Crystal; Symmetry; System; Functional; Remark; Result
SrPbCl4; P4/mmm, #123; at the lattice parameters of BaPbCl4; DFT-r2SCAN; -; "orientationally averaged electronic relative permittivity εr,∞ 3.365; zero-frequency electronic refractive index (directional average) 1.835; Δn (ne − no) -0.033"
Sr2HfS4; Pbam; -0.5% uniaxial strain along [010]; DFT-r2SCAN; -; V/N 24.9 Å^3/atom
TiNbVW; F-43m, #216; at p = 6 GPa; DFT-r2SCAN; -; lowest q = 0 optical phonon frequency ν_opt (minus sign if imaginary) 173.6 cm-1
Co2Ni2GaHg3; Fmmm, #69; -; DFT-r2SCAN; doubtful: the cell and its end members may not have kept one structure; mixing enthalpy with respect to P4/mmm CoNiGa2 and P4/mmm CoNiHg2 77.89 meV/atom